With r2SCAN, we obtain for Ru_{Ti} (next to 4 C and 2 N) in tetragonal ordered Hf₀.₅Ti₁.₅CN (P4/mmm) (1 out of 12) a unit-cell edge length a of 4.383 Å, a unit-cell edge length c of 4.350 Å, an average of the 6 shortest interatomic distances from the doping site of 2.231 Å and a relative change in mean atomic volume of -0.205 %.
Calculations on rhombohedral Co3 Cu1 Ta1 Ti1 (R3m) with PBEsol yield a unit-cell edge length a of 4.739 Å and a unit-cell edge length c of 11.31 Å.